Computed values

compound, symmetry, functional, result
trigonal Bi7Br3Se9, P3, HSE06, calculated bandgap energy 1.64 eV
tetragonal GdKTe4, P4/nbm, r2SCAN+rVV10, site magnetic moment (max.) 7.07 μB; magnetisation μ0M 0.00 T; energetic preference for ferromagnetism over the lowest-lying alternative ordering -3 meV per magnetic atom